First-principles data

BEEF-vdW predicts that hexagonal Ru₂Ge [No. 194] has an average volume per atom of 14.4 Å³ per atom.
r²SCAN+D3(BJ) predicts that orthorhombic carbon disulfide [No. 62] has a calculated band gap of 3.09 eV.
DFT (LDA) gives 2H-SiC [P63mc] a calculated band gap of 2.14 eV. In the lab, SiC (P63mc) shows a band gap of 3.3 eV (2H, 298 K, indirect, approximate).
RPA@r²SCAN gives CdI2-type SiS2 [P-3m1] an energy relative to the C2/m phase of -153.7 meV atom⁻¹.
DFT-HSE06 gives Hg3SnPb2As3Sb3 [Cm] an E_form of 0.05 eV per atom.
DFT-HSE06 gives beta-Ge3N4 [P63/m] (+1% biaxial strain in the (11-20) plane) an average volume per atom of 12.4 Å³ per atom.
DFT-PBEsol gives Mo3SiC [Cmcm] (on the lattice of Ta3SiC) a mean NN distance of 2.232 angstrom and an average distance from the Mo site to its 2 nearest neighbors of 2.159 angstrom.
DFT-PBEsol gives tetragonal K₅AgO₂Te [No. 123] an average volume per atom of 29.2 Å³ per atom.
mBJ predicts that Sr2ZnO2Cl2 [C2/m] has an electron effective mass of 0.53 m₀.
DFT-PBEsol gives monoclinic Y₅Mo₂O₁₂ [No. 12] (under uniaxial strain of +3% in the [100] direction) a highest spin magnetic moment among all atomic sites of 0.315 μ_B, an E(ε) − E(0) of 7.809 meV atom⁻¹ and a longitudinal stress in uniaxial tension (+) or compression (−) of 6.686 GPa.
HSE06+D3(BJ) predicts that triclinic C₁₀H₁₂N₂O₈S₂ [No. 2] (pressurized to 0.5 GPa) has a calculated minimum direct energy gap of 5.184 eV.
DFT-r2SCAN gives Ga2B2P3Sb [R3m] (+4.5% biaxial strain in the (0001) plane, other dimensions held) an electron effective mass of 0.17 m₀.